We ran r2SCAN on Br on O's site in cubic Sc2O3 in Ia-3 and found that its on-site magnetic moment of Br in the 0 charge state, integrated over the PAW sphere is 0.00 Bohr magnetons.